Simulation summary

Q: What does HSE06 with spin-orbit coupling where it matters, at 300 K give for tetragonal zirconium oxide sulfide?
A: The hole density-of-states effective mass (HSE06) is 0.61 m₀.

Task: estimate the HSE06 with spin-orbit coupling where it matters, at 300 K result for beta-gallia.
Answer: hole density-of-states effective mass (HSE06) 7.45 m₀

Task: estimate the HSE06 with spin-orbit coupling where it matters, at 300 K result for orthorhombic perovskite RuPrO3 (remark: without spin-orbit coupling).
Answer: hole density-of-states effective mass (HSE06) 9.62 m₀

Task: estimate the HSE06 with spin-orbit coupling where it matters, at 300 K result for BaLaCuTe3 in Pnma.
Answer: hole density-of-states effective mass (HSE06) 0.67 m₀ and density of states effective mass for electrons mde with the HSE06 hybrid functional 0.52 m₀

Task: estimate the HSE06 with spin-orbit coupling where it matters, at 300 K result for Cd2OSe in I-42d.
Answer: hole density-of-states effective mass (HSE06) 1.88 m₀

Q: What does HSE06 with spin-orbit coupling where it matters, at 300 K give for Sr2Zn3As2O2 in I4/mmm?
A: The hole density-of-states effective mass (HSE06) is 0.78 m₀.

Task: estimate the HSE06 with spin-orbit coupling where it matters, at 300 K result for GeP2S6 in R3.
Answer: hole density-of-states effective mass (HSE06) 8.53 m₀

Q: What does HSE06 with spin-orbit coupling where it matters, at 300 K give for cubic perovskite lead hafnium oxide (carriers: holes)?
A: The hole density-of-states effective mass (HSE06) is 1.14 m₀.

Q: What does HSE06 with spin-orbit coupling where it matters, at 300 K give for In5CsS8 in C2/m?
A: The hole density-of-states effective mass (HSE06) is 3.31 m₀.

Q: What does HSE06 with spin-orbit coupling where it matters, at 300 K give for TaAuMg2O6 in P2_1/m?
A: The hole density-of-states effective mass (HSE06) is 1.32 m₀.

Task: estimate the HSE06 with spin-orbit coupling where it matters, at 300 K result for TiCa6O8 in Fm-3m.
Answer: hole density-of-states effective mass (HSE06) 4.47 m₀

Q: What does HSE06 with spin-orbit coupling where it matters, at 300 K give for Be2ZnS3 in Cc?
A: The hole density-of-states effective mass (HSE06) is 1.09 m₀.

Q: What does HSE06 with spin-orbit coupling where it matters, at 300 K give for AlNaS2 in I-42d?
A: The hole density-of-states effective mass (HSE06) is 1.55 m₀.

Q: What does HSE06 with spin-orbit coupling where it matters, at 300 K give for monoclinic copper germanium sulphide?
A: The hole density-of-states effective mass (HSE06) is 1.19 m₀.

Task: estimate the DFT-HSE06 result for GeIBr in P-3m1.
Answer: hole density-of-states effective mass (HSE06) 5.80 m₀, p-type Fermi surface complexity factor calculated with the HSE06 hybrid functional 4.9, mh* in the lightest direction (HSE06) 1.83 m₀, largest principal hole effective mass (HSE06) 2.10 m₀, minimum vertical separation between the two highest valence bands near the VBM (HSE06) 0.16 eV and assured HSE06 complexity factor for holes 4.9

Q: What does HSE06 with spin-orbit coupling where it matters, at 300 K give for CuGe12Si16P3 in P1?
A: The hole density-of-states effective mass (HSE06) is 0.75 m₀.